{"formula": "In on ZnS(110)", "xc": "r2SCAN with HSE06 band edges", "remark": "this method failed a lab check: a barrier's change between two contacts on one III–V crystal; this method failed a lab check: a barrier's change between two nitrides or other such compounds on Si or Ge", "barrier height ΦBn [eV]": 1.28, "barrier height ΦBp [eV]": 2.08, "measured": "In on ZnS: Schottky barrier for electrons = 1.5 eV (vacuum-cleaved, photoresponse)"}
{"formula": "TaV2/In2AsP(110)", "xc": "DFT (r2SCAN)", "interfacial energy per unit area (γ_int) [J m-2]": -0.08}